Calculated properties

YLaAl2O6 (R3) | MACE-MPA-0 (machine-learned potential) | ΔEf: -3.22 eV atom⁻¹
PdCo3 (Fm-3m) | PBEsol | ΔEf: 0.21 eV atom⁻¹
W2Ir3Co3 (Amm2) | PBE (remark: doubtful: it includes the strain energy of another functional's geometry) | ΔEf: -0.19 eV atom⁻¹
CuGaAl (Fmmm) | PBEsol | ΔEf: -0.12 eV atom⁻¹
ordered IrGe0.125Si0.875 (Cm) | LDA (remark: doubtful: it includes the strain energy of another functional's geometry) | ΔEf: -0.66 eV atom⁻¹
Li4CaCdGe2 (R-3m) | r²SCAN+rVV10 (remark: doubtful: it includes the strain energy of another functional's geometry) | ΔEf: -0.34 eV atom⁻¹
LiAu2P2 (I4/mmm) | PET-OMAD-S (machine-learned potential) | ΔEf: -0.12 eV atom⁻¹
NbSiC2 (P3m1) | PBEsol (remark: doubtful: it includes the strain energy of another functional's geometry) | ΔEf: 0.03 eV atom⁻¹
tetrataenite (NiFe) | LDA | ΔEf: -0.03 eV atom⁻¹
Ca2RuSnO6 (P4/mmm) | PBE | ΔEf: -1.86 eV atom⁻¹
Ga4NPAs2 (Aem2) | PBE+D3(BJ) (remark: doubtful: it includes the strain energy of another functional's geometry) | ΔEf: -0.27 eV atom⁻¹
KLaFeTaO6 (P4mm) | PBEsol (remark: not the ground state) | ΔEf: -2.56 eV atom⁻¹